Calculated properties

a-SiO2 (F coverage: 4.1 nm⁻²), reaction HfCp(NMe2)3 → Hf(C5H5)(NMe2)2* + NMe2* (opening one of the surface's Si-O bonds; HfCp(NMe2)3 = (cyclopentadienyl)tris(dimethylamido)hafnium), surface cell area 1.45 nm² / optB88-vdW//r2SCAN+rVV10 (remark: r2SCAN+rVV10 missed its lab check on barriers; one patch of a glass that a learned potential made; the slab has a lower form) / activation barrier relative to the adsorbed state: 0.01 eV / apparent barrier (transition state vs. separated reactants): -1.02 eV
Si(100) (2×1) reconstructed surface with every dimer atom capped by one H, reaction Si-H* + HfCl4 → Si-HfCl3* + HCl, surface cell area 1.18 nm² / ωB97M-V//r2SCAN+rVV10 (remark: r2SCAN+rVV10 missed its lab check on barriers) / activation barrier relative to the adsorbed state: 1.85 eV / apparent barrier (transition state vs. separated reactants): 1.26 eV